| Crystal | Space group | Case | Theory | Remark | Result | experiment |
|---|---|---|---|---|---|---|
| CsGaS2 | R-3m | on the lattice of CsScS2 | HSE06 hybrid DFT | - | computed bandgap 2.3 eV | - |
| LiZnGe | F$\bar{4}$3m, No. 216 | - | rev-vdW-DF2 | without LO-TO splitting | top zone-centre optical mode 410 1/cm | - |
| GaB$_{3}$N$_{4}$ | P$\bar{4}$3m, No. 215 | - | r2SCAN+D3(BJ) | - | volume 7 Å³/atom | - |
| Zr$_{4}$GaSi | I422, No. 97 | - | HSEsol+SOC | - | electronic density of states near the Fermi level (within about 0.2 eV) 0.586 states/eV per atom | - |
| LiAlSn$_{2}$O$_{6}$ | R3, No. 146 | - | r2SCAN meta-GGA | - | volume 11 Å³/atom | - |
| Mg$_{2}$Cd$_{2}$HgTe$_{5}$ | R3m, No. 160 | external pressure of 4.5 GPa | HSE06 hybrid DFT | - | computed minimum direct energy gap 1.575 eV | - |
| Cd$_{3}$Zn$_{2}$S$_{4}$Se | R3m, No. 160 | -0.5% uniaxial strain parallel to [11$\bar{2}$0] | r2SCAN+D3(BJ)-ATM | - | elastic strain energy 0.106 meV per atom; applied uniaxial stress (σ > 0 for tension) -0.293 GPa | - |
| corundum-type V$_{2}$O$_{3}$ | R$\bar{3}$c, No. 167 | - | PBEsol+SOC | - | computed bandgap 0.0 eV | V2O3 (phase not stated): band gap = 0.6 eV (approximate, insulating phase below about 150 K) |